Computed values

Ta3W2Os in Cmmm was studied in r²SCAN, where its calculated band-gap energy equals 0.0 eV.

The (112) face of TiCu2P in I4_1/amd was studied in r²SCAN, where its surface formation energy equals 1.5 J/m².